interstitial O in amorphous In-Ga oxide (In:Ga = 2:1), at a site where it rests at charge 0 as a peroxide ion, with O bonded to Ga at 2.14 Å, In at 2.24 Å, In at 2.44 Å, and O bonded to Ga at 2.05 Å, In at 2.23 Å, In at 2.40 Å, In at 2.63 Å by HISS (remark: a learned potential made the glass; not checked against measurements, and a related check on crystals missed; a single hole may be bound too weakly; one site in one model) => effective correlation energy U -0.75 eV
near-interfacial O_i defect in an a-HfO<sub>2</sub>/a-In<sub>3</sub>GaZn<sub>2</sub>O<sub>8</sub> stack, 1.8 Å into the amorphous In3GaZn2O8 from interface 1, bonded to 1 Hf + 1 In + 1 O at charge +2, bonded to 2 Hf + 1 Zn at charge -2 by HSE06 (remark: one site in one model; its depth differs with its charge; this method missed its lab check) => effective correlation energy U (charge +1) 0.72 eV, effective correlation energy U (charge 0) 1.76 eV, effective correlation energy U (charge -1) -0.79 eV
N vacancy near the interface of Si<sub>3</sub>N<sub>4</sub> deposited on the polar faces of Al<sub>0.25</sub>Ga<sub>0.75</sub>N, 4.0 Å into amorphous Si<sub>3</sub>N<sub>4</sub> from interface 2 (N face, (000-1), of Al<sub>0.25</sub>Ga<sub>0.75</sub>N), site bonded to 3 Si by TASK (remark: one site in one model; not converged with the cell's size; the same calculation in HSE06 missed its lab check) => effective correlation energy U (charge +2) -1.00 eV
interface between SiO<sub>2</sub> and Si(111) in model 2, Si dangling bond (backed by three Si, a centre of the Pb family) near the interface, 1.6 Å from interface 1 on the Si side by HISS (remark: one site in one model; the same calculation in HSE06 failed its lab check) => effective correlation energy U (charge 0) 1.12 eV
interstitial oxygen in amorphous indium gallium zinc oxide (In:Ga:Zn = 5:1:3), site hosting a peroxo group at net defect charge 0, with Ga–O (1.87 Å) and In–O (2.20 Å) bonds to one atom and two Zn–O bonds (1.98, 2.07 Å) to the other by HSE06 (relaxed in HSE06) (remark: a learned potential made the glass; not checked against measurements, and a related check on crystals missed; one site in one model) => effective correlation energy U -0.45 eV
amorphous indium gallium oxide (In:Ga = 1:1 in atomic ratio) with interstitial oxygen, where the defect of charge 0 is a peroxide species, first O coordinated to Ga at 1.90 Å and In at 2.18 and 2.53 Å, second to In at 2.13 and 2.43 Å by HSE06 (relaxed in HSE06) (remark: a learned potential made the glass; not checked against measurements, and a related check on crystals missed; one site in one model) => effective correlation energy U -0.44 eV
amorphous indium zinc oxide (In:Zn = 2:1 in atomic ratio) with interstitial oxygen, at a site where it rests at charge 0 as a peroxide ion, with O bonded to Zn at 2.02 Å, In at 2.31 Å, and O bonded to In at 2.12 Å, Zn at 2.15 Å, Zn at 2.16 Å by HSE06 (relaxed in HSE06) (remark: a learned potential made the glass; not checked against measurements, and a related check on crystals missed; one site in one model; a lower form of another sort isn't counted) => effective correlation energy U -1.00 eV
N_O defect in a-Ga-Zn-O (Ga/Zn = 1/5), O site originally coordinated by Ga (1.82 Å) and three Zn (1.96, 2.02 and 2.38 Å) by HSE06 (remark: a learned potential made the glass; not checked against measurements, and a related check on crystals missed; a single hole may be bound too weakly; one site in one model) => effective correlation energy U 0.28 eV